DFT results

rhombohedral BiSb [R3m] | HSE06@PBE (remark: doubtful: the k-points may have missed a band edge, or a crossing of bands) | calculated largest Eg near the Fermi energy: 0.245 eV | calculated occupied-unoccupied gap: 0.245 eV
trigonal InGa3TeS3 [P3m1] | PBE+D3(BJ) (remark: doubtful: the gap is so narrow that the bands may be inverted) | hole conductivity effective mass (directional harmonic mean): 0.242 m_e
(110)-oriented B2 FeRh surface [Pm-3m], thickness t = 10.6 Å | GGA-PBEsol (remark: doubtful: it includes the strain energy of another functional's geometry) | surface energy σ: 2.24 J/m^2
HfZr2Sn3N8 [C2/m] | GGA-PBEsol | excess enthalpy over a mechanical mixture of R-3m Hf3Sn3N8 and R-3m Zr3Sn3N8: 0.629 meV/atom
rhombohedral Fe2O3 [R-3c] | LDA | mean density of states in a window of roughly ±0.2 eV centred on EF: 0.801 states/eV per atom | spin polarization ratio near the Fermi energy: -97.44 % | maximum spin magnetic moment on a single atom: 0.932 μ_B [measured: Fe2O3 (α, corundum, R-3c): ordered moment 5 μB (for Fe)]
(10-10)-oriented trigonal TaMoN2 surface [P-3m1], thickness t = 9.9 Å | r²SCAN (remark: doubtful: it includes the strain energy of another functional's geometry) | surface energy σ: 2.13 J/m^2
cubic PtSiS [P213] | GGA-PBE | lattice parameter along the a axis: 5.841 Å
(100)-oriented orthorhombic ordered Sn0.5Ge0.5O2 surface [Cmmm], thickness t = 9.7 Å | PBE+D3 | E_vac − E_CBM: 7.05 eV